First-principles data

When monoclinic SiP2O7 (P21/c) is calculated with r2SCAN, the elastic constant (C44) is 97.0 GPa, the elastic constant (C55) is 75.3 GPa, the elastic constant (C66) is 84.5 GPa, the elastic constant (C15) is -0.1 GPa, the elastic constant (C25) is 13.5 GPa and the elastic constant (C35) is -18.0 GPa.